* orthorhombic Sc5SiSb4 (Cmcm, #63): r2SCAN volume 24.0 Å³/atom
* triclinic As17H17S23 (P1, #1): an optimally tuned hybrid (PBE-based) tuned share of exact exchange at short range 26.7 %, spread of the Wannier function that it's tuned on 1.97 Å²
* α-Y2Si2O7: HSE06 computed least direct gap 6.73 eV
* triclinic Hf15ThSr16O48 (P-1, #2): r²SCAN0 density 7.70 g/cm³, energy above competing phases 16 meV/atom
* rhombohedral ZrMgO3 (R-3, #148): r2SCAN volume 11.6 Å³/atom
* tetragonal Cs5As3O10 (P41212, #92): r²SCAN+rVV10 bulk modulus 31 GPa
* Hf5Te2 (I4/mmm): r²SCAN+D4 bulk modulus 54 GPa
* monoclinic BiSbO3 (P21, #4): r2SCAN volume 17.6 Å³/atom
* (100)-oriented cubic Bi3Rh surface (Im-3, #204): r²SCAN+rVV10 work function 4.39 eV
* Tb2ScNi2 (R-3): r2SCAN shear modulus 10 GPa, Young's modulus 28 GPa
* triclinic Zr3Y6N8F2 (P-1, #2): r²SCAN+rVV10 shear modulus 73 GPa, Young's modulus 190 GPa
* tetragonal Ga11ZnHf4 (P4mm, #99): r2SCAN bulk modulus 111 GPa